* sapphire (alumina), Ru at the Al position, charge +2, spin 3/2, about C3 symmetry, nucleus: Al with 6 O at 1.82 to 2.05 Å, 3.6 Å from the atom with the most spin, mean of 3 alike: PBEsol on HSE06 geometries quadrupole coupling constant CQ(²⁷Al) 3.83 MHz, atomic spin population (Voronoi partitioning) 0.005 electrons
* AlN (aluminum nitride), B at the Al position neighboring S at the N position, charge 0, spin 1/2, about Cs symmetry, nucleus: Al with 4 N at 1.90 to 1.97 Å, 3.24 Å from the atom with the most spin: DD-PBE0 on HSE06 geometries (remark: this charge is never the stable one) quadrupole coupling constant CQ(²⁷Al) 3.17 MHz, atomic spin population (Voronoi partitioning) 0.026 electrons